Computed values

At the HSE06 level, In₃ClF₂ (space group R3) (carriers: holes) shows a smallest HSE06 direct gap between the top two valence bands near the band edge of 0.01 eV.